compound, symmetry, theory, centroid of the La-projected phonon DOS [cm^-1], centroid of the Ni-projected phonon DOS [cm^-1], centroid of the B-projected phonon DOS [cm^-1]
LaNi4B, P6/mmm, DFT (r2SCAN), 110, 182, 515